First-principles data

At the LDA level, hafnium trichloride (R3̄, No. 148) shows a DOS(EF) of 0.745 states/eV per atom.
At the PBE level, VNbN2 (P-6m2) (+1% biaxial strain in the (11-20) plane) shows a DOS(EF) of 0.302 states/eV per atom, an average electron speed at the Fermi level of 3.056 10⁵ m/s, an E_strained − E_unstrained of 3.811 meV/atom and an average in-plane normal stress (+ tensile, − compressive) of 6.397 GPa.
At the PBE level, IrTiSi2 (Pmn21) shows a DOS(EF) of 0.604 states/eV per atom.
According to r2SCAN+rVV10, AuHgPb₈ (C222, No. 21) (remark: doubtful) has a DOS(EF) of 0.340 states/eV per atom.
At the LDA level, Pt₄C (Pm3̄m, No. 221) (fixed Ir₄C cell) shows a DOS(EF) of 0.987 states/eV per atom.
According to SCAN, vanadium nitride (P6₃mc, No. 186) (biaxially strained by +1.5% in the (0001) plane) has a DOS(EF) of 0.494 states/eV per atom and an average electron speed at the Fermi level of 2.456 10⁵ m/s.
According to PBE, CuZnSn2O6 (R3) (at 8 GPa) has a DOS(EF) of 0.468 states/eV per atom, a spin polarization ratio near the Fermi energy of -100 % and a largest on-site spin moment of 0.636 μ_B.
At the PBEsol level, a two-dimensional (2D) nanosheet of TiWS₂Se₂ (remark: doubtful) shows a DOS(EF) of 0.456 states/eV per atom.
At the PBEsol level, α-manganese telluride (remark: not the ground state) shows a DOS(EF) of 0.632 states/eV per atom, an average electron speed at the Fermi level of 4.106 10⁵ m/s, a spin polarization ratio near the Fermi energy of 3.85 % and a largest on-site spin moment of 3.865 μ_B. In experiments on MnTe (P63/mmc), the ordered moment is 5 μB (NiAs type, for Mn).
At the rev-vdW-DF2 level, NbSn₂S₃Se₃ (P3m1, No. 156) (biaxially strained by -1.5% in the (0001) plane) shows a DOS(EF) of 0.318 states/eV per atom, an E_strained − E_unstrained of 4.589 meV/atom and an average in-plane normal stress (+ tensile, − compressive) of -2.213 GPa.
According to LDA, Ti₃Sn (Pm3̄m, No. 221) has a DOS(EF) of 1.184 states/eV per atom and an average electron speed at the Fermi level of 2.156 10⁵ m/s.
At the WC level, CaCuO₂ (P4/mmm, No. 123) shows a DOS(EF) of 0.174 states/eV per atom and an average electron speed at the Fermi level of 6.810 10⁵ m/s.
According to PBE, layered LiTiO₂ ([11̄00] axis strained uniaxially by -0.8%) has a DOS(EF) of 0.408 states/eV per atom, an average electron speed at the Fermi level of 4.214 10⁵ m/s, an E_strained − E_unstrained of 0.315 meV/atom and a uniaxial stress (tension positive) of -2.095 GPa.
According to r2SCAN, Al4C2Si (R3m) has a DOS(EF) of 0.399 states/eV per atom.
According to PBEsol, Co₂ZrSi₂ (I4/mmm, No. 139) (biaxially strained by +3% in the (001) plane) has a DOS(EF) of 0.726 states/eV per atom, an E_strained − E_unstrained of 23.99 meV/atom and an average in-plane normal stress (+ tensile, − compressive) of 8.823 GPa.
According to optB88-vdW, RuPd₃ (P6̄m2, No. 187) (under an applied pressure of 2 GPa) has a DOS(EF) of 1.504 states/eV per atom.